a (111)-oriented L12 In3Y surface (slab thickness = 8.1 Å) was studied in r²SCAN (remark: doubtful: it includes the strain energy of another functional's geometry), where its surface energy γ equals 0.79 J/m². ordered PbTe0.25Se0.75 in Pm-3m was studied in GGA-PBE, where its calculated bandgap equals 0.31 eV. A nanosheet of rhombohedral graphite (carbon) (1L nanosheet) was studied in rev-vdW-DF2, where its cleavage energy Ecl equals 0.38 J/m². Within r²SCAN, PtCu2 in I4/mmm is found to have a formation enthalpy of -0.13 eV per atom. Neutral Al_{Ga} (site 1 of 2) in AlGa2P3 in P3m1 (54-atom simulation cell, with respect to the elemental phases) was studied in PET-MAD-S 1.6 (machine-learned potential), where its E_form equals -0.42 eV. a (110)-oriented MoSi4Ti surface in F222 (slab thickness = 6.1 Å) was studied in GGA-PBE, where its average nearest-neighbor distance ⟨dNN⟩ equals 2.448 Å, its separation of the film's two opposite outermost atomic planes equals 5.564 Å and its minimum interatomic distance equals 2.365 Å. Within GGA-PBEsol, zinc-blende indium monophosphide in F-43m is found to have a unit cell dimension a of 5.881 Å, a crystallographic density Dx of 4.761 g/cm³, an average nearest-neighbor distance ⟨dNN⟩ of 2.546 Å and an average bond length from In to its 4 closest atoms of 2.546 Å. Experiment gives it a = 5.87 Å (cubic, single crystal) and a density of 4.79 g/cm³ (300 K). Sn substituting for As (site 2 of 2) in TiP-type ZrAs in P63/mmc (1 in 16) was studied in GGA-PBE, where its density of states within about 0.4 eV of the Fermi energy equals 0.371 states/eV per atom. PdPt3Si3SnTi4 in R3m was studied in PET-OMAD-S (machine-learned potential), where its formation enthalpy equals -0.86 eV per atom. a (010)-oriented Si4TaTi surface in Amm2 (slab thickness = 7.1 Å) was studied in SevenNet-0 (machine-learned potential), where its surface energy γ equals 1.60 J/m². Neutral Vac_{Ti} in a sheet of Se6TiZr2 (cell size N_atoms = 36) was studied in LDA (remark: doubtful: the moment doesn't fit the electron count, so bands are partly filled on this k-mesh), where its net spin magnetization integrated over the cell equals 1.5 Bohr magnetons and its highest spin moment of any atom equals 0.091 Bohr magnetons. Within HSE06@PBE, a sheet of LiNH2O3 in P21/c (1 layer) is found to have a calculated Eg^dir of 4.519 eV. Cd_{Ca} in cubic perovskite caesium calcium chloride in Pm-3m (site fraction 1/7) was studied in PET-MAD-S 1.6+D3(BJ) (machine-learned potential), where its energy of substitution equals 4.19 eV. a (110)-oriented Ca4O5Zn surface in I4/m (slab thickness = 21.1 Å) was studied in HSE06@PBE, where its VBM depth below vacuum equals 4.86 eV. The (100) surface of tetragonal YOF in P4/nmm (9.5 Å film) was studied in r²SCAN, where its average nearest-neighbor distance ⟨dNN⟩ equals 2.241 Å, its separation of the film's two opposite outermost atomic planes equals 7.743 Å and its minimum interatomic distance equals 2.121 Å. cubic tripotassium bismuthide in Fm-3m was studied in PET-MAD-S 1.6 (machine-learned potential), where its formation enthalpy equals -0.52 eV per atom. In experiments on K3Bi (Na3Bi type, P63/mmc), the formation enthalpy is -54.1 kcal/mol (298 K).